Calculated properties

luzonite Ga3AlAs4 [P-43m, #215], Ru replacing Ga (RuGa), alloy with an ordered atomic arrangement
functional: HSE06
distance from the Ru atom to its nearest neighbour, As (charge +1): 2.37 Å
displacement of the Ru atom from the lattice site (charge +1): 0.02 Å
distance from the Ru atom to its nearest neighbour, As (charge 0): 2.39 Å
displacement of the Ru atom from the lattice site (charge 0): 0.11 Å
distance from the Ru atom to its nearest neighbour, As (charge -1): 2.41 Å
displacement of the Ru atom from the lattice site (charge -1): 0.01 Å